the coincidence interface of Cu(111) with C-terminated 3C-SiC(-1-1-1), matched at 13:9 surface cells, rotated by 13.9°, SiC strained by -1.4% and -1.4% / RPBE (remark: the same calculation in r2SCAN missed its lab check; an idealized interface) / work of adhesion 2.32 J/m²
SiN:H (amorphous, H content 20 at.%, model Si$_{44}$N$_{62}$H$_{26}$), reaction Si-H + H2O → Si-OH + H2 of one molecule with one Si-H bond, at one 1.48 Å bond picked for a low transition state, with the attacked Si bonded to 1 H and 3 N, and the leaving H to 1 Si, in the product / r²SCAN+rVV10 (remark: the glass is a bond-switching model) / Bader charge of the attacked Si 3.14 e / Bader charge of the molecule's O -1.51 e
reaction Ir(MeCp)(chd)* → Ir(chd)* + (MeCp)* on Ir(111) precovered with 1.2 (MeCp) per nm², 1.61 nm² cell, chd: 1,3-cyclohexadiene / harmonic transition-state theory on optB88-vdW//rev-vdW-DF2 (remark: the same calculation in rev-vdW-DF2 missed its lab check on clean surfaces' barriers; the path may rise further; any barrier to entering the layer is left out; only an estimate, as no saddle converged; may be too fast, as any rise to the separated fragments isn't counted) / log10 of the reaction probability per collision from the gas (300 °C, if the layer doesn't block it) -6.2
Al$_{3}$Ti [I4/mmm], $\mathrm{H_{i}}$, D0_22 structure / GGA-PBEsol (remark: not checked against measurements) / formation energy relative to that of H's most stable site (extreme Al-rich limit, where a native defect costs no energy) 0.00 eV / formation energy relative to that of H's most stable site (extreme Ti-rich limit, where a native defect costs no energy) 0.00 eV / formation energy relative to that of H's most stable site (chemical potentials midway between their two extremes) 0.00 eV
pristine TiN (100) facet, surface Ti atom (bonded to 5 N, and to S of the adsorbate; 0.1 Å below the adsorbate-free surface's top heavy atom) beside intact adsorbed HexSH, surface coverage 0.86 nm⁻² / r²SCAN ΔSCF on r²SCAN+rVV10 geometries (remark: its lab check passed, but had no case like this) / core-level Ti 2p3/2 binding-energy shift (relative to the substrate's own line) 0.08 eV / initial-state part of the Ti 2p3/2 shift (relative to the substrate's own line) 0.15 eV / final-state (screening) part of the Ti 2p3/2 shift (relative to the substrate's own line) -0.07 eV
the gas-phase dissociative ionization e⁻ + AsMe2 → AsMe⁺ + CH3 + 2 e⁻ / B2GP-PLYP-D3(BJ)//ωB97X-D3(BJ) (remark: not checked against measurements) / thermochemical threshold energy at 0 K 11.02 eV
electron-impact dissociative attachment of SiBrI$_{2}$ gas forming SiBrI and I⁻ / B2GP-PLYP-D3(BJ)//ωB97X-D3(BJ) (remark: not checked against measurements) / thermochemical threshold energy at 0 K -1.34 eV
anatase TiO2 [I41/amd], Fe on Ti's site, in its lowest form at each charge / r²SCAN (remark: not checked against measurements) / relaxation volume (charge -2, Fermi level at the valence band top) 2.2 Å³ / relaxation volume (charge -2, Fermi level at the conduction band bottom) 3.3 Å³
the reaction Co(acac)3* + H* → Co(acac)2* + Hacac* on Al/Co-terminated CoAl(110), Hacac: acetylacetone (enol), acac: acetylacetonate / rev-vdW-DF2 (remark: this method puts whole depositions too far uphill) / reaction energy (each species adsorbed separately) -0.58 eV
Si0.5Ge0.5(100)-(2×1), with one H on each dimer atom, etch step (*Si)Ge(OH)3 + H2O(g) → *SiH + Ge(OH)4(g) (H2O breaking the last Ge-Si back bond; once the site has reacted with 2 H2O), at the Ge that starts bonded to O at 1.78, O at 1.79, O at 1.80 and Si at 2.39 Å, whose 2.39 Å bond breaks, 1.22 nm² cell / rev-vdW-DF2//r²SCAN+rVV10 (remark: not checked against measurements; may include the relief of strain in an etched pit; one random arrangement of the alloy) / reaction energy (from the separated reactants to the separated products) 0.23 eV / reaction energy (from the separated reactants to the adsorbed products, before desorption) -0.18 eV / desorption energy of the gaseous product 0.41 eV
substrate-free alpha-Ga$_{2}$O$_{3}$ film (R$\bar{3}$c corundum) with (01$\bar{1}$2) orientation and 8 layers of cations, indices for (a, b, c) = (5.0, 5.0, 13.4) Å, 1 H$_{2}$O(ads) per 27 Å² on each side / r²SCAN+rVV10 (remark: this method missed its lab check) / surface energy (mean of both faces, relative to the crystal and free H2O at 0 K) 0.84 J/m² / energy change from the bare film (per H2O taken up, negative if favorable) -1.568 eV
4H-SiC [P63mc], F on C's site next to Ti on Si's site, 4H polytype, charge +3, C1 symmetry, atom: the defect's F, with 3 Si and 1 Ti as neighbours / HSE06 at r²SCAN's lattice / single-atom (Einstein) wavenumber (stiffest axis, with all other atoms held) 397 cm-1
amorphous SiO2 with 4.1 OH per nm², reaction O-H* + Hf(NEtMe)4 → O-Hf(NEtMe)3* + HNEtMe (with further changes of bonds; Hf(NEtMe)4 = tetrakis(ethylmethylamido)hafnium), 1.45 nm² cell, gas at 10 Pa / transition-state theory on HSE06-D3(BJ)//r²SCAN+rVV10 (remark: not checked against measurements; an upper limit; one patch of a glass that a learned potential made; other bonds change too; the slab has a lower form) / Arrhenius activation energy of desorption of the gaseous product (250 °C) 1.17 eV / log10 of the rate constant of desorption of the gaseous product in s⁻¹ (250 °C) 6.7
InGaZnO$_{4}$ [P2/m], $\mathrm{Cr_{Ga}}$, Ga and Zn ordered in rows, charge +1, spin 1, about Cs symmetry, nucleus: In with 6 O at 2.14 to 2.23 Å, 3.61 Å from the atom with the most spin, mean of 2 alike / DD-PBE0 on HSE06 geometries / net spin on the atom (in its Voronoi cell) 0.003 electrons
gas-phase dissociation SiH2(nBu) → SiH2 + nBu / PBE0-D3(BJ)//ωB97X-D3(BJ) (remark: not checked against measurements) / bond dissociation energy at 0 K 2.76 eV
HfO$_{2}$($\bar{1}$11) (monoclinic, hydroxylated, 2.3 terminal OH nm⁻² + 2.3 bridging OH nm⁻²), C atom (in C6H15O3Si; bonded to 3 H and C; one of 3 alike) of the adsorbed product of the step O-H* + Si(OEt)4 → O-Si(OEt)3* + EtOH, surface coverage 0.76 nm⁻² / PBEsol ΔSCF on r²SCAN+rVV10 geometries (remark: not checked against measurements; the product may have lower forms) / core-level C 1s binding-energy shift (relative to C bonded to 3 H and C in gaseous Si(OEt)4) -0.77 eV
organosilicate glass (SiCOH) with one methyl group to three Si (modelled as Si30C10O55H30), reaction Si-CH3 + HF → Si-F + CH4 of one molecule with one Si-CH3 bond, at one 1.84 Å bond picked as typical, with the attacked Si bonded to 3 O and 1 C, and the leaving C to 3 H and 1 Si at angles of 111°, 111° and 111° to the bond / r²SCAN+rVV10 (remark: this method missed its lab check on reaction energies; the glass is a bond-switching model) / free energy of reaction (each gas at 1 bar, with the by-product removed to the gas, 25 °C) -1.46 eV / free energy of reaction (each gas at 1 bar, with the by-product removed to the gas, 400 °C) -1.40 eV / free energy of reaction (each gas at 1 bar, with the by-product removed to the gas, 900 °C) -1.29 eV
gas-phase dissociative ionization e⁻ + FeCpEt(CO) → FeEt(CO) + Cp⁺ + 2 e⁻ / PBE0-D3(BJ)//ωB97X-D3(BJ) (remark: not checked against measurements; a ground state's spin is unsure) / thermochemical threshold energy at 0 K 11.13 eV
2×1-reconstructed clean Ge(001), neutral As atom on Ge's site, 1.28 nm² simulation cell / rev-vdW-DF2//r²SCAN+rVV10 (remark: r2SCAN+rVV10 missed its lab check) / segregation energy from the ninth atomic layer to the sixth atomic layer (negative if favourable) -0.13 eV
clean Cu(111) vs. SiOCH modelled as methylated a-SiO$_{2}$ with 2.8 Si-CH$_{3}$/nm² and 1.4 OH/nm², initial uptake of AlCl3 after the inhibitor (dimethylamino)trimethylsilane (100 Pa; a layer with a one-molecule gap in each cell wherever it stays, which leaves SiOCH with none), P$_{prec}$ = 10 Pa / transition-state theory on rev-vdW-DF2//r²SCAN+rVV10 (no better than guessing on published processes) (remark: this method missed its lab check on sticking probabilities; first steps on ideal surfaces, not a film's selectivity; one patch of a glass that a learned potential made; the limits are for a further step that takes 1 s or no time; the slab may have a lower form; this approach missed its lab check on selectivity; uptake on Cu(111) may be too high) / lower limit of log10 of the uptake rate on Cu(111) over that on SiOCH (150 °C) -3.7 / lower limit of log10 of the uptake rate on Cu(111) over that on SiOCH (250 °C) -6.0 / lower limit of log10 of the uptake rate on Cu(111) over that on SiOCH (350 °C) -7.4 / upper limit of log10 of the uptake rate on Cu(111) over that on SiOCH (150 °C) 0.0 / upper limit of log10 of the uptake rate on Cu(111) over that on SiOCH (250 °C) 0.0 / upper limit of log10 of the uptake rate on Cu(111) over that on SiOCH (350 °C) 0.2
CH$_{3}$NHCH adsorbed on the Mo(110) surface / rev-vdW-DF2 (remark: this method missed its lab check) / formation energy (against CH4(g), NH3(g) and H2(g)) 0.95 eV
MoO$_{2}$Cl$_{2}$* on rutile SnO$_{2}$(110) fluorinated with 4.7 on-top and 4.7 bridging F per nm², molecularly adsorbed at 0.78 per nm² / r²SCAN+rVV10 (remark: at best metastable, as a reacted form is lower in r2SCAN+rVV10) / deformation energy of the surface 1.26 eV / deformation energy of the adsorbate 1.10 eV / interaction energy of the deformed adsorbate and surface -3.09 eV / nonlocal dispersion term of the adsorption energy -0.42 eV / zero-point energy change on adsorption 0.04 eV / highest harmonic wavenumber of the adsorbate 1045 cm-1
gaseous CoFCl2, name: dichlorofluorocobalt / CCSD(T)//ωB97X-D3(BJ) (remark: not checked against measurements) / vertical ionization energy 11.67 eV / adiabatic ionization energy (the cation is rearranged) 10.99 eV / vertical electron affinity 3.94 eV / adiabatic electron affinity 4.26 eV
glassy SiO_x at x = 1.75 (Si$_{40}$O$_{70}$ structural model), reaction Si-O + HF → Si-F + H-O of one molecule with one Si-O bond, at a typical bond of length 1.63 Å, where the Si under attack has 3 O and 1 Si neighbors and the departing O has 2 Si, at 147° to the bond / rev-vdW-DF2 on r²SCAN+rVV10 geometries (remark: the same calculation in r2SCAN+rVV10 missed its lab check on reaction energies; the glass is a bond-switching model; the attacked bond doesn't fully break) / reaction energy (from the free gas and the empty glass, negative if favourable) 0.57 eV